Calculated properties

formula, symmetry, theory, result
Cu2GeF6, P42/mnm, r²SCAN, threshold photon energy ħω_ib for interband absorption 6.63 eV; solar absorptance of an opaque sample 92 %; daylight transmission at 10 nm thickness 89 %; width of the hyperbolic region 0.00 eV; mean imaginary part of the interband dielectric function from 800 to 2500 nm 0.91
KGaGeTe3, "Cmcm, orthorhombic", r²SCAN+rVV10, threshold photon energy ħω_ib for interband absorption 0.58 eV; solar absorptance of an opaque sample 63 %; daylight transmission at 10 nm thickness 38 %; width of the hyperbolic region 0.00 eV; mean imaginary part of the interband dielectric function from 800 to 2500 nm 4.0
calcium silver germanide CaAg2Ge, "P4/nmm, tetragonal", r²SCAN, threshold photon energy ħω_ib for interband absorption 0.34 eV; −Re(ε)/Im(ε) at a wavelength of 633 nm 0.02; solar absorptance of an opaque sample 44 %; daylight transmission at 10 nm thickness 18 %; width of the hyperbolic region 0.00 eV; mean imaginary part of the interband dielectric function from 800 to 2500 nm 15
Ag5HgSbO6, "P-31c, trigonal", r²SCAN, threshold photon energy ħω_ib for interband absorption 1.10 eV; solar absorptance of an opaque sample 77 %; daylight transmission at 10 nm thickness 68 %; width of the hyperbolic region 0.00 eV; mean imaginary part of the interband dielectric function from 800 to 2500 nm 1.0
Sn2TeSe, R3m, r²SCAN+rVV10, threshold photon energy ħω_ib for interband absorption 0.84 eV; solar absorptance of an opaque sample 53 %; daylight transmission at 10 nm thickness 18 %; width of the hyperbolic region 0.00 eV; mean imaginary part of the interband dielectric function from 800 to 2500 nm 7.1
Ba2CuSbO6, "I4/mmm, tetragonal", r²SCAN, threshold photon energy ħω_ib for interband absorption 0.58 eV; solar absorptance of an opaque sample 68 %; daylight transmission at 10 nm thickness 64 %; width of the hyperbolic region 0.00 eV; mean imaginary part of the interband dielectric function from 800 to 2500 nm 8.0
barium bismuth magnesium oxide Ba3Bi2MgO9, "P-3m1, trigonal", r²SCAN, threshold photon energy ħω_ib for interband absorption 0.57 eV; solar absorptance of an opaque sample 84 %; daylight transmission at 10 nm thickness 81 %; width of the hyperbolic region 0.00 eV; mean imaginary part of the interband dielectric function from 800 to 2500 nm 1.5
K2Ag2TeSe4, C2/m, r²SCAN+rVV10, threshold photon energy ħω_ib for interband absorption 1.04 eV; solar absorptance of an opaque sample 62 %; daylight transmission at 10 nm thickness 27 %; width of the hyperbolic region 0.00 eV; mean imaginary part of the interband dielectric function from 800 to 2500 nm 1.4